MgCu5 in R32 was studied in DFT (r2SCAN), where its EFG Vzz (Mg) equals 0.22 ×10²¹ V/m², its η of the EFG at Mg equals 0.00, its abs(CQ) for Mg equals 1.07 MHz and its highest NQR transition frequency for Mg equals 0.321 MHz. orthorhombic Sc₃Zn₃Al₂ in Cmcm was studied in DFT (r2SCAN), where its net magnetization equals 0.07 Bohr magnetons per atom. triclinic Sr₃Bi₂V₃O₁₄ in P-1 was studied in DFT (r2SCAN), where its DOS(EF) (with SOC) equals 0.21 per eV per atom. Within DFT (r2SCAN), monoclinic Hf₄Ti₂In₃N₃ in C2/c is found to have a calculated band gap including spin-orbit coupling of 0.00 eV.